When In3GaAs3Sb (Pm) (-1.5% uniaxial strain along [001]) is calculated with GGA-PBEsol (remark: doubtful: differences from other cells or methods may come from unequal k-meshes, smearings or other settings), the lowest Γ-point phonon frequency excluding acoustic modes (imaginary reported as negative) is 30.79 cm⁻¹. When rhombohedral NbIr₃Si₄ (R3) is calculated with GGA-PBEsol, the lowest Γ-point phonon frequency excluding acoustic modes (imaginary reported as negative) is 72.19 cm⁻¹. When tetragonal Mg₂LaAgF₈ (I4/mmm) is calculated with GGA-PBEsol, the lowest Γ-point phonon frequency excluding acoustic modes (imaginary reported as negative) is -178.7 cm⁻¹, the average electronic part of the relative permittivity is 2.625, the long-wavelength index of refraction (isotropic average) is 1.620 and the optical birefringence (extraordinary minus ordinary) is 0.014. When SrZrPd2 (P4/mmm) (-1% biaxial strain in the (001) plane) is calculated with PET-OMAD-S (machine-learned potential), the lowest Γ-point phonon frequency excluding acoustic modes (imaginary reported as negative) is 69.19 cm⁻¹. We ran r2SCAN meta-GGA on Mg2Cd3S5 (Imm2) (+2% biaxial strain in the (100) plane, other dimensions held) and found that its lowest Γ-point phonon frequency excluding acoustic modes (imaginary reported as negative) is 45.37 cm⁻¹, its average electronic part of the relative permittivity is 4.700 and its long-wavelength index of refraction (isotropic average) is 2.168. We ran GGA-PBEsol on monoclinic BaSrAg₂S₂Se (Cm) and found that its lowest Γ-point phonon frequency excluding acoustic modes (imaginary reported as negative) is 57.30 cm⁻¹. When orthorhombic Hf₆Nb₂MoIn₃ (Cmmm) is calculated with r2SCAN meta-GGA, the lowest Γ-point phonon frequency excluding acoustic modes (imaginary reported as negative) is 58.43 cm⁻¹. We ran HISS+SOC on LiPd2Sn (Fm-3m) and found that its lowest Γ-point phonon frequency excluding acoustic modes (imaginary reported as negative) is 116.8 cm⁻¹. We ran GGA-PBEsol on tetragonal YZnSn₂ (P4/nmm) (ε_biax = +1% in the (001) plane, all other strains zero) and found that its lowest Γ-point phonon frequency excluding acoustic modes (imaginary reported as negative) is 53.87 cm⁻¹. When WIrCuAl3 (P2/m) is calculated with GGA-PBEsol, the lowest Γ-point phonon frequency excluding acoustic modes (imaginary reported as negative) is 94.86 cm⁻¹. We ran GGA-PBEsol on monoclinic ScHfTi₂C₄ (P2/m) and found that its lowest Γ-point phonon frequency excluding acoustic modes (imaginary reported as negative) is 187.7 cm⁻¹, its electron-phonon coupling constant λ is 0.249 and its electron mean free path (EMFP) at 300 K is 17.16 nm. We ran Stillinger-Weber (force field) on Cd2Hg2ZnSe5 (Cm) (-1.5% biaxial strain in the (001) plane) and found that its lowest Γ-point phonon frequency excluding acoustic modes (imaginary reported as negative) is 52.78 cm⁻¹.